DFT results

Formula; Case; Functional; Remark; Result
clean a-InGaZnO4 slab; C atom (bonded to 2 H, N and C) of intact adsorbed (3-dimethylaminopropyl)dimethylindium, surface coverage 0.86 nm⁻²; r²SCAN ΔSCF on r²SCAN+rVV10 geometries; "not checked against measurements; one small patch, and a learned potential made the glass; partly dissociated, with a bond stretched by over 18%; at best metastable, as a reacted form is lower"; "core-level C 1s binding-energy shift (relative to C bonded to 2 H, N and C in gaseous InMe2(dmp)) 0.89 eV; initial-state part of the C 1s shift (relative to C bonded to 2 H, N and C in gaseous InMe2(dmp)) 1.76 eV; final-state (screening) part of the C 1s shift (relative to C bonded to 2 H, N and C in gaseous InMe2(dmp)) -0.87 eV"
bare W(110); "C atom (bonded to 3 H and C; one of 2 alike) of intact adsorbed tricarbonyl(2,3-dimethylbutadiene)ruthenium, coverage 0.88 per nm²"; r²SCAN ΔSCF on r²SCAN+rVV10 geometries; "not checked against measurements; at best metastable, as a reacted form is lower; a charge-transfer final state, so the main line may lie higher"; "core-level C 1s binding-energy shift (relative to C bonded to 3 H and C in gaseous Ru(dmbd)(CO)3, after adding the adsorbate-free surface's work function) -0.96 eV; final-state (screening) part of the C 1s shift (relative to C bonded to 3 H and C in gaseous Ru(dmbd)(CO)3, after adding the adsorbate-free surface's work function) -1.49 eV"
Al2O3 (amorphous, 7.2 surface OH per nm²); "C atom (bonded to 3 H and B; C-B 1.61 Å) of intact adsorbed BMe3, surface coverage 0.90 nm⁻²"; r²SCAN ΔSCF on r²SCAN+rVV10 geometries; "not checked against measurements; one small patch, and a learned potential made the glass; the surface is metastable, as it has a lower form"; "core-level C 1s binding-energy shift (relative to C bonded to 3 H and B in gaseous BMe3) -1.78 eV; initial-state part of the C 1s shift (relative to C bonded to 3 H and B in gaseous BMe3) -0.94 eV; final-state (screening) part of the C 1s shift (relative to C bonded to 3 H and B in gaseous BMe3) -0.84 eV"
hydrogen-passivated Si(110) surface with one H per outermost Si atom; "C atom (in C5H9O2; bonded to H, O and 2 C) of reacted acetylacetone (enol) (turned into C5H9O2 (with H from the slab, on Si)), surface coverage 0.80 nm⁻²"; HSE06 ΔSCF on r²SCAN+rVV10 geometries; "not checked against measurements; other products may be lower"; C 1s core-level binding energy shift ΔEB referenced to C bonded to O and 2 C in the free Hacac molecule (1.25, 1.43 and 1.50 Å from its heavy neighbors) -1.89 eV
bare Mo(110); C atom (bonded to 3 H and O) of intact adsorbed SiMe3(OMe), coverage 0.89 per nm²; r²SCAN ΔSCF on r²SCAN+rVV10 geometries; not checked against measurements; "core-level C 1s binding-energy shift (relative to C bonded to 3 H and O in gaseous SiMe3(OMe), after adding the adsorbate-free surface's work function) -0.94 eV; initial-state part of the C 1s shift (relative to C bonded to 3 H and O in gaseous SiMe3(OMe), after adding the adsorbate-free surface's work function) 1.86 eV; final-state (screening) part of the C 1s shift (relative to C bonded to 3 H and O in gaseous SiMe3(OMe), after adding the adsorbate-free surface's work function) -2.80 eV"
bare cubic TaN(100), distorted; "C atom (in CF2; bonded to 2 F, and to Ta of the surface) of reacted CF4 (split into CF2 (on Ta) and 2 × F (on Ta)), coverage 0.65 per nm²"; PBEsol ΔSCF on r²SCAN+rVV10 geometries; "not checked against measurements; the thin slab distorts; the surface is metastable, as it has a lower form; the slab is probably too thin, so it may be 0.4 eV off; other products may be lower"; work-function-corrected C 1s binding energy shift vs. C with 4 bonded F neighbours in CF4 vapour (Φ of the adsorbate-free surface added) -11.63 eV
(-111)-oriented monoclinic HfO2 after surface hydroxylation (2.3 × 10¹⁴ terminal and 2.3 × 10¹⁴ bridging OH groups/cm²); C atom (bonded to 3 H and S) of intact adsorbed MeSO3H, surface coverage 0.76 nm⁻²; r²SCAN ΔSCF on r²SCAN+rVV10 geometries; "not checked against measurements; at best metastable, as a reacted form is lower"; "ΔEB(C 1s) relative to gas-phase MeSO3H (C bound to 3 H and S) 0.10 eV; initial-state part of the C 1s shift (relative to C bonded to 3 H and S in gaseous MeSO3H) 1.09 eV; final-state (screening) part of the C 1s shift (relative to C bonded to 3 H and S in gaseous MeSO3H) -0.99 eV"
bare NiAl(110) surface; C atom (bonded to 2 O and C) of intact adsorbed EtCOOH, surface coverage 1.08 nm⁻²; PBEsol ΔSCF on r²SCAN+rVV10 geometries; not checked against measurements; binding-energy shift of the C 1s photoelectron peak, vacuum-referenced by adding the adsorbate-free surface's work function, relative to C attached to 2 O and one C in gas-phase propanoic acid -2.38 eV
bare β-Si3N4(0001); C atom (bonded to 3 H and Al, and to Si of the surface) of intact adsorbed AlMe2Cl, coverage 0.67 per nm²; HSE06 ΔSCF on r²SCAN+rVV10 geometries; "not checked against measurements; the surface is metastable, as it has a lower form; at best metastable, as a reacted form is lower"; C 1s core-level shift with respect to C bound to 3 H and Al in gaseous dimethylaluminum chloride 1.24 eV
bare RuAl(110) surface; C atom (bonded to H, N and C, and to Al and Ru of the surface) of intact adsorbed pyridine, surface coverage 1.00 nm⁻²; RPBE ΔSCF on r²SCAN+rVV10 geometries; not checked against measurements; core-level C 1s binding-energy shift (relative to C bonded to H, N and C in gaseous pyridine, after adding the adsorbate-free surface's work function) -1.64 eV
clean β-Ga2O3(010) surface; "C atom (in C2H3O2; bonded to 2 O and C) of reacted acetic acid (split into C2H3O2 (on Ga) and H (on O)), surface coverage 0.73 nm⁻²"; HSE06 ΔSCF on r²SCAN+rVV10 geometries; "not checked against measurements; the surface is metastable, as it has a lower form; other products may be lower; less sure, as electrons probably drifted into a level that the hole pulls down"; C 1s BE shift (reference: C attached to C and 2 O in AcOH vapor) 0.03 eV
clean C54-TiSi2(001); C atom (bonded to 3 H and In, and to Ti of the surface) of intact adsorbed InMe3, surface coverage 0.64 nm⁻²; RPBE ΔSCF on r²SCAN+rVV10 geometries; "not checked against measurements; the thin slab distorts; the surface is metastable, as it has a lower form; at best metastable, as a reacted form is lower"; shift in carbon 1s binding energy from that of carbon bonded to 3 H and In in trimethylindium vapour, on adding the work function of the surface without the adsorbate -2.09 eV
bare Ir(111) slab; "C atom (in C9H15Pt; bonded to H, 2 C and Pt, and to Ir of the surface; one of 2 alike) of the adsorbed product of the step Pt(MeCp)Me3 → C9H15Pt* + H* (Pt(MeCp)Me3 dissociates at a C-H bond of the ring's methyl), surface coverage 0.98 nm⁻²"; r²SCAN ΔSCF on r²SCAN+rVV10 geometries; "not checked against measurements; the product may have lower forms"; "core-level C 1s binding-energy shift (relative to C bonded to H, 2 C and Pt in gaseous Pt(MeCp)Me3, 1.43, 1.43 and 2.33 Å from its heavy neighbours, after adding the adsorbate-free surface's work function) 0.25 eV; initial-state part of the C 1s shift (relative to C bonded to H, 2 C and Pt in gaseous Pt(MeCp)Me3, 1.43, 1.43 and 2.33 Å from its heavy neighbours, after adding the adsorbate-free surface's work function) 2.41 eV; final-state (screening) part of the C 1s shift (relative to C bonded to H, 2 C and Pt in gaseous Pt(MeCp)Me3, 1.43, 1.43 and 2.33 Å from its heavy neighbours, after adding the adsorbate-free surface's work function) -2.16 eV"
bare Al(111) slab; C atom (bonded to 3 H and C) of intact adsorbed EtOH, surface coverage 0.91 nm⁻²; r²SCAN ΔSCF on r²SCAN+rVV10 geometries; "not checked against measurements; the hole is probably overscreened in this small cell"; "core-level C 1s binding-energy shift (relative to C bonded to 3 H and C in gaseous EtOH, after adding the adsorbate-free surface's work function) -0.57 eV; final-state (screening) part of the C 1s shift (relative to C bonded to 3 H and C in gaseous EtOH, after adding the adsorbate-free surface's work function) -1.96 eV"
dried amorphous SiO2, with strained, exposed Si and 1.4 free OH per nm²; C atom (bonded to 3 H and C) of intact adsorbed EtSH, coverage 0.69 per nm²; r²SCAN ΔSCF on r²SCAN+rVV10 geometries; "not checked against measurements; one small patch, and a learned potential made the glass; the surface is metastable, as it has a lower form; at best metastable, as a reacted form is lower"; "C 1s XPS chemical shift from C bound to 3 H and one C in gas-phase CH3CH2SH 0.44 eV; initial-state part of the C 1s shift (relative to C bonded to 3 H and C in gaseous EtSH) 1.30 eV; final-state (screening) part of the C 1s shift (relative to C bonded to 3 H and C in gaseous EtSH) -0.86 eV"
bare Cu(111) slab; "C atom (bonded to 2 H and 2 C; one of 2 alike) of intact adsorbed BuSH, surface coverage 1.14 nm⁻²"; PBEsol ΔSCF on r²SCAN+rVV10 geometries; "not checked against measurements; the hole is probably overscreened in this small cell"; core-level C 1s binding-energy shift (relative to C bonded to 2 H and 2 C in gaseous BuSH, 1.52 and 1.53 Å from its heavy neighbours, after adding the adsorbate-free surface's work function) -0.93 eV